Task: estimate the r²SCAN+rVV10 result for platinum disulfide (0001) [P-3m1] deposited on tin monosulfide (100) [Pnma].
Answer: work of separation 0.41 J/m², shortest distance across 3.16 Å and interface dipole 0.58 eV

Q: What does r²SCAN+rVV10 give for scandium niobate (110) [P2/c] deposited on boron nitride (110) [F-43m]?
A: The work of separation is 1.78 J/m², the shortest distance across is 1.48 Å and the interface dipole is -1.73 eV.

Q: What does r²SCAN+rVV10 give for P4/mmm MnPt(001) on P-421m BaTe3(001) (remark: this method failed a lab check: work of separation)?
A: The work of separation is 1.72 J/m².

Q: What does r²SCAN+rVV10 with HSE06 band edges give for the niobium diselenide (0001) [P63/mmc]/CdZnTe2(112) [P-4m2] [zincblende (110)] interface (remark: this method failed a lab check: a barrier's change between two metals on one substrate)?
A: The electron barrier is 1.51 eV and the hole barrier is 0.02 eV.